Calculated properties

We ran r2SCAN ΔSCF on r2SCAN+rVV10 geometries on an N atom (bonded to 2 C and Zr, and to Si of the surface) of intact adsorbed Zr(NMe2)4 on fluorine-terminated (101) surface of α-cristobalite SiO2 with 4.9 F atoms/nm² (θ = 0.61 nm⁻²) (remark: not checked against measurements; at best metastable, as a reacted form is lower) and found that its N 1s BE shift vs. N bonded to 2 C and Zr in TDMAZ vapor is 2.40 eV, its ΔE_B(N 1s), initial-state part (vs. N bound to 2 C and Zr in gas-phase Zr(NMe2)4) is 2.85 eV and its ΔBE_FS(N 1s) vs. N bonded to 2 C and Zr in gas-phase Zr(N(CH3)2)4 is -0.45 eV.
We ran HSE06 ΔSCF on r2SCAN+rVV10 geometries on an N atom (in C9H17N2Zr; bonded to 2 C and Zr, and to Zn of the surface; one of 2 alike) of the adsorbed product of the step ZrCp(NMe2)3 → Zr(C5H5)(NMe2)2* + NMe2* on pristine wurtzite ZnO(10-10) (θ = 0.75 nm⁻²) (remark: not checked against measurements; the product may have lower forms) and found that its ΔE_B(N 1s) referenced to the mean of 3 N atoms bonded to 2 C and Zr in gas-phase CpZr(NMe2)3 is 0.88 eV.
We ran PBEsol ΔSCF on r2SCAN+rVV10 geometries on an N atom (in C6H16HfN2; bonded to 2 C and Hf, and to Zr of the surface) of the adsorbed product of the step O-H* + O-Hf(NEtMe)3* → (O)2Hf(NEtMe)2* + HNEtMe (earlier: Hf(NEtMe)4 binds at O-H and loses NEtMe as HNEtMe) on surface-hydroxylated m-ZrO2(-111) (4.5 OH_br/nm²) (θ = 0.75 nm⁻²) (remark: not checked against measurements; the product may have lower forms) and found that its N 1s binding energy shift vs. N bound to 2 C and Hf in gaseous TEMAH is -0.29 eV.
We ran r2SCAN ΔSCF on r2SCAN+rVV10 geometries on an N atom (in C9H17N2Zr; bonded to 2 C and Zr; one of 2 alike) of the adsorbed product of the step Si-H* + ZrCp(NMe2)3 → Si-Zr(C5H5)(NMe2)2* + HNMe2 on Si0.5Ge0.5(100)-(2×1), with one H on each dimer atom (coverage 0.82 per nm²) (remark: not checked against measurements; one random arrangement of the alloy; the product may have lower forms) and found that its ΔE_B(N 1s) referenced to the mean of 3 N atoms bonded to 2 C and Zr in gas-phase CpZr(NMe2)3 is -0.13 eV, its initial-state part of the N 1s shift (relative to N bonded to 2 C and Zr in gaseous ZrCp(NMe2)3, a mean over 3 such atoms) is 1.22 eV and its final-state (screening) part of the N 1s shift (relative to N bonded to 2 C and Zr in gaseous ZrCp(NMe2)3, a mean over 3 such atoms) is -1.35 eV.
We ran r2SCAN ΔSCF on r2SCAN+rVV10 geometries on an N atom (in C4H13N2OZr; bonded to 2 C and Zr) of the adsorbed product of the step O-Zr(NMe2)3* + H2O → O-Zr(NMe2)2(OH)* + HNMe2 (earlier: Zr(NMe2)4 binds at O-H and loses NMe2 as HNMe2) on amorphous InGaZnO4 bearing 6.9 OH groups per square nanometer (θ = 0.86 nm⁻²) (remark: not checked against measurements; one small patch, and a learned potential made the glass; the surface is metastable, as it has a lower form; the product may have lower forms) and found that its N 1s BE shift vs. N bonded to 2 C and Zr in TDMAZ vapor is -0.29 eV, its ΔE_B(N 1s), initial-state part (vs. N bound to 2 C and Zr in gas-phase Zr(NMe2)4) is 0.46 eV and its ΔBE_FS(N 1s) vs. N bonded to 2 C and Zr in gas-phase Zr(N(CH3)2)4 is -0.75 eV.
When Si on B's site next to a vacancy of N in h-BN (P63/mmc) (at the measured lattice, charge -2, atom: N with 2 B at 1.42 Å and 1 Si at 1.96 Å, 2.0 Å from the defect) is calculated with PBEsol ΔSCF on r2SCAN geometries (remark: such values missed their lab check), the N 1s core-level shift relative to the perfect crystal is -3.00 eV.
We ran PBEsol ΔSCF on r2SCAN geometries on Al on Ga's site next to Zn on Ga's site in wurtzite GaN (P63mc) (charge -1, atom: N with 1 Al at 1.85 Å, 2 Ga at 1.91 to 1.92 Å and 1 Zn at 2.03 Å, 1.9 Å from the defect) (remark: such values missed their lab check) and found that its N 1s core-level shift relative to the perfect crystal is -0.96 eV.
When an N atom (bonded to 2 C and Si, and to Si of the surface) of intact adsorbed SiMe3(NMe2) on clean Si(111) 2×2, adatom/rest-atom reconstructed (θ = 0.65 nm⁻²) is calculated with HSE06 ΔSCF on r2SCAN+rVV10 geometries (remark: not checked against measurements; the real surface's full reconstruction is left out), the binding-energy offset of the N 1s XPS peak from that of N bonded to 2 C and one Si in gas-phase N-(trimethylsilyl)dimethylamine is 1.73 eV.
We ran PBEsol ΔSCF on HSE06 geometries on an N atom (bonded to 2 Al at 1.76 to 1.83 Å and 1 Ga at 1.89 Å; 2.8 Å from the defect's centre; 1.2 Å into the Al0.25Ga0.75N from the interface at the N face (000-1) of Al0.25Ga0.75N) at an N vacancy (charge +3; 3.3 Å into the Al0.25Ga0.75N from the interface at the N face (000-1) of Al0.25Ga0.75N) in a stack of Si3N4 on polar-face Al0.25Ga0.75N (remark: atoms' shifts narrowly missed their lab check; one small model of the interface; not converged with the cell's size) and found that its N 1s XPS peak shift towards higher binding energy from the mean peak position inside defect-free Al0.25Ga0.75N is -0.20 eV and its nitrogen 1s chemical shift excluding final-state screening, referred to the average photoemission line inside the Al0.25Ga0.75N without the defect is -0.10 eV.
When an N atom (bonded to 2 C and Sn; N-C 1.37 to 1.46 Å, N-Sn 2.10 Å) of intact adsorbed Sn(NMe2)4 on bare (0001) face of beta-Si3N4 (θ = 0.67 nm⁻²) is calculated with r2SCAN ΔSCF on r2SCAN+rVV10 geometries (remark: not checked against measurements; the surface is metastable, as it has a lower form), the N 1s core-electron binding energy shift (ΔCEBE) relative to N attached to 2 C and one Sn in gaseous Sn(N(CH3)2)4 is 1.20 eV, the initial-state term of the nitrogen 1s core-level shift (CLS), taking nitrogen bonded to 2 C and Sn in an isolated Sn[N(CH₃)₂]₄ molecule as zero is 2.51 eV and the relaxation contribution to the N 1s BE shift relative to N bonded to 2 C and Sn in the free Sn(NMe2)4 molecule is -1.31 eV.
We ran RPBE ΔSCF on r2SCAN+rVV10 geometries on an N atom (in C6H14N; bonded to 2 C, and to 2 W of the surface) of the adsorbed product of the step SiH3(NiPr2) → SiH3* + NiPr2* on pristine W(110) (θ = 0.88 nm⁻²) (remark: not checked against measurements; the product may have lower forms) and found that its N 1s CLS (reference: N bonded to 2 C and Si in SiH3(NiPr2) gas, WF of the adsorbate-free surface added) is -0.53 eV.
When an N atom (bonded to 2 N, and to Hf of the surface) of intact adsorbed benzotriazole on clean monoclinic HfO2(-111) slab (θ = 0.76 nm⁻²) is calculated with PBEsol ΔSCF on r2SCAN+rVV10 geometries (remark: not checked against measurements; at best metastable, as a reacted form is lower; less sure, as electrons probably drifted into a level that the hole pulls down), the core-level N 1s binding-energy shift (relative to N bonded to 2 N in gaseous benzotriazole) is 0.85 eV.
We ran r2SCAN ΔSCF on r2SCAN+rVV10 geometries on an N atom (in C9H24HfN3; bonded to 2 C and Hf; one of 2 alike) of reacted Hf(NEtMe)4 (split into C9H24HfN3 (on Mo and O) and C3H8N (on Mo)) on Mo(110) slab with a p(2×1) array of O adatoms in threefold-coordinated hollows (½ monolayer) (θ = 0.55 nm⁻²) (remark: not checked against measurements; other products may be lower) and found that its core-level N 1s binding-energy shift (relative to N bonded to 2 C and Hf in gaseous Hf(NEtMe)4, after adding the adsorbate-free surface's work function) is 0.14 eV, its initial-state part of the N 1s shift (relative to N bonded to 2 C and Hf in gaseous Hf(NEtMe)4, after adding the adsorbate-free surface's work function) is 1.58 eV and its final-state (screening) part of the N 1s shift (relative to N bonded to 2 C and Hf in gaseous Hf(NEtMe)4, after adding the adsorbate-free surface's work function) is -1.44 eV.
When an N atom (bonded to 1 H at 1.01 Å and 2 Si at 1.76 to 1.77 Å; 2.4 Å from the defect's centre; 1.2 Å into the amorphous Si3N4 from the interface) at an N vacancy (charge -1; 2.2 Å into the amorphous Si3N4 from the interface) in a stack of Si3N4 on Si(111) is calculated with PBEsol ΔSCF on HSE06 geometries (remark: atoms' shifts narrowly missed their lab check; one small model of the interface), the core-level shift (CLS) of N 1s from its mean binding energy inside the pristine (defect-free) amorphous Si3N4 is 0.03 eV, the initial-state component of the N 1s binding-energy shift, referenced to the average peak position inside the pristine a-Si3N4 is 0.34 eV and the core-hole relaxation contribution to the N 1s chemical shift vs. the defect-free a-Si3N4 interior average is -0.31 eV.
When an N atom (bonded to 6 Ti at 2.09 to 2.24 Å; 2.9 Å from the defect's centre; 4.4 Å into the electrode from the electrode's other outer plane) at O on N's site (4.4 Å into the electrode from the electrode's outer plane) in a stack of monoclinic HfO2(010) between TiN(001) electrodes with 7.5 more O per nm² is calculated with LAK ΔSCF on r2SCAN geometries (remark: atoms' shifts narrowly missed their lab check; one small model of the interface), the ΔE_B(N 1s) relative to the same atom in the defect-free system is -0.12 eV.
When an N atom (bonded to N, and to N of the surface) of intact adsorbed N2O on bare (10-10) face of AlN (θ = 1.08 nm⁻²) is calculated with HSE06 ΔSCF on r2SCAN+rVV10 geometries (remark: not checked against measurements), the N 1s binding energy shift relative to N bonded to N in gas-phase N2O is -3.72 eV.
We ran PBEsol ΔSCF on r2SCAN+rVV10 geometries on an N atom (in C12H30N4W; bonded to 2 C and W) of reacted W(NtBu)2(NMe2)2 (split into C10H24N3W (on N and Ta) and C2H6N (on Ta)) on bare cubic TaN(100), distorted (coverage 0.65 per nm²) (remark: not checked against measurements; the thin slab distorts; the surface is metastable, as it has a lower form; the slab is probably too thin, so it may be 0.4 eV off; other products may be lower; the hole is probably overscreened in this small cell) and found that its core-level N 1s binding-energy shift (relative to N bonded to 2 C and W in gaseous W(NtBu)2(NMe2)2, after adding the adsorbate-free surface's work function) is -1.07 eV.
When an N atom (bonded to 1 H at 1.01 Å and 2 Si at 1.70 to 1.74 Å; 5.1 Å from the defect's centre; 2.9 Å into the amorphous Si3N4 from the other interface) at an N vacancy (charge -3; 5.8 Å into the amorphous Si3N4 from the interface) in a stack of Si3N4 capped with SiO2 is calculated with HSE06 ΔSCF (remark: atoms' shifts narrowly missed their lab check; one small model of the interface; atoms move off their sites; a lower structure may be missing), the core-level shift (CLS) of N 1s from its mean binding energy inside the pristine (defect-free) amorphous Si3N4 is -0.27 eV.
When an N atom (in C11H24HfN3, which has no bond to the surface; bonded to H, 2 C and Hf) of reacted HfCp(NMe2)3 (turned into C11H24HfN3 (with H from the slab, with no bond to the surface)) on Ru(0001) with 1 ML of H in fcc sites (θ = 0.99 nm⁻²) is calculated with RPBE ΔSCF on r2SCAN+rVV10 geometries (remark: not checked against measurements; other products may be lower; the hole is probably overscreened in this small cell; a charge-transfer final state, so the main line may lie higher), the core-level N 1s binding-energy shift (relative to N bonded to 2 C and Hf in gaseous HfCp(NMe2)3, a mean over 3 such atoms, after adding the adsorbate-free surface's work function) is 2.91 eV.
We ran PBEsol ΔSCF on r2SCAN+rVV10 geometries on an N atom (in a molecule with no bond to the surface; bonded to 2 C and Zr; accepting an H bond from O; one of 3 alike) of intact adsorbed ZrCp(NMe2)3 on hydroxyl-covered (0001) face of alpha-Al2O3 bearing 15.3 bridged OH groups per square nanometre (θ = 0.73 nm⁻²) (remark: not checked against measurements) and found that its ΔE_B(N 1s) referenced to the mean of 3 N atoms bonded to 2 C and Zr in gas-phase CpZr(NMe2)3 is -0.98 eV.
We ran PBEsol ΔSCF on r2SCAN+rVV10 geometries on an N atom (in C4H12N2Si; bonded to 2 C and Si) of reacted SiH2(NMe2)2 (split into C4H12N2Si (on Ir and O), H (on O) and H (on Ir)) on Ir(111), with a quarter layer of O in fcc hollows (2×2) (coverage 0.98 per nm²) (remark: not checked against measurements; other products may be lower) and found that its core-level N 1s binding-energy shift (relative to N bonded to 2 C and Si in gaseous SiH2(NMe2)2, after adding the adsorbate-free surface's work function) is -0.02 eV.
When an N atom (in C4H13N2OZr; bonded to 2 C and Zr; accepting an H bond from O; one of 2 alike) of the adsorbed product of the step O-Zr(NMe2)3* + H2O → O-Zr(NMe2)2(OH)* + HNMe2 (earlier: Zr(NMe2)4 binds at O-H and loses NMe2 as HNMe2) on La2O3(0001) (hexagonal, hydroxylated, 10.0 OH/nm²) (θ = 0.83 nm⁻²) is calculated with PBEsol ΔSCF on r2SCAN+rVV10 geometries (remark: not checked against measurements; one of several forms of this termination; the surface is metastable, as it has a lower form; the product may have lower forms; a little less sure, as it converged slowly), the N 1s BE shift vs. N bonded to 2 C and Zr in TDMAZ vapor is -1.98 eV.
When an N atom (bonded to 1 Al at 1.89 Å and 3 Ga at 1.95 to 1.96 Å; 3.2 Å from the defect's centre; 1.0 Å into the Al0.25Ga0.75N from the interface at the Ga face (0001) of GaN) at an N vacancy (charge 0; spin moment 1 μB; 1.6 Å into the GaN from the interface at the Ga face (0001) of GaN) in a stack of pseudomorphic Al0.25Ga0.75N on GaN(0001) is calculated with PBEsol ΔSCF on HSE06 geometries (remark: atoms' shifts narrowly missed their lab check; one small model of the interface; the alloy is an ordered stand-in; the mean of any spin-split line; includes this model's interface dipole), the N 1s XPS peak shift towards higher binding energy from the mean peak position inside defect-free GaN is -0.20 eV.
When an N atom (in NH2; bonded to 2 H, and to 2 Pd of the surface; one of 2 alike) of the adsorbed product of the step N2H4 → NH2* + NH2* (N2H4 dissociates at its N-N bond) on pristine Pd(111) (θ = 0.95 nm⁻²) is calculated with RPBE ΔSCF on r2SCAN+rVV10 geometries (remark: not checked against measurements; the product may have lower forms), the N 1s CLS (reference: N bonded to 2 H and N in N2H4 gas, adsorbate-free surface WF added) is -3.01 eV.